First-principles data

Al4As2InP3 in Cm, monoclinic by DFT (PBE) → E_f -0.50 eV/atom
Hg2SeTe in Pmc21, orthorhombic by r2SCAN+rVV10 (remark: doubtful: it includes the strain energy of another functional's geometry) → E_f -0.17 eV/atom